First-principles data

hybrid DFT (HSE06) predicts that P on Si's site with added H near the interface of nitrided SiO2 on 4H-SiC(11-20) (interface 1, depth 2.2 Å on the 4H-SiC side) (remark: one site in one model; shallow levels aren't counted; its depth differs with its charge) has a thermodynamically stable charge state with EF at the 4H-SiC valence band maximum of 2 e and a q at EF = E_CBM (4H-SiC) of 0.00 e.